crystal  symmetry  functional  calculated energy gap [eV]
PdInSn4  P4/mmm  HSE06  0.00